Computed values

[r2SCAN molecular dynamics] rearranged form of bare monoclinic HfO2(001), then modified (O replaced by 2 Cl: 2.8 per nm²), recoil ejection of HfCl from the surface, kick along the outward normal to the group HfCl as a whole, which has 3 Hf-O and 1 Hf-Cl bonds to the surface and whose Hf lies 2.27 Å below the highest atom, 1.06 nm² cell at 0 K, one trajectory after a recoil of 12.06 eV, the departing fragment being the kicked atoms with any ligands that hung on them, less any that have broken away (remark: may be off, as the trajectory didn't conserve energy well): normal kinetic energy of the departing fragment at 16.26 fs = 10.40 eV, normal kinetic energy of the departing fragment at 33.76 fs = 7.16 eV, normal kinetic energy of the departing fragment at 57.76 fs = 3.73 eV, normal kinetic energy of the departing fragment at 88.69 fs = 1.62 eV, normal kinetic energy of the departing fragment at 136.01 fs = 1.62 eV, normal kinetic energy of the departing fragment at 178.01 fs = 1.08 eV
[transition-state theory on r2SCAN+rVV10] low-density non-crystalline SiO2, one CO2 molecule, in the limiting constriction of one cell, whose centre lies 2.91 Å from the nearest atom of the undistorted network, shortest contact 2.93 Å for O···O (remark: not checked against measurements; the glass is a bond-switching model; may hold only below about 10^4 Pa; one of the path's saddles is unconfirmed, so the barrier may be too low; the top is approximate, as no saddle converged; uncertain by an order of magnitude or more; a real film may be far more permeable): base-10 logarithm of the gas permeability of that cell in mol/(m·s·Pa) at 25 °C in the dilute limit = -9.7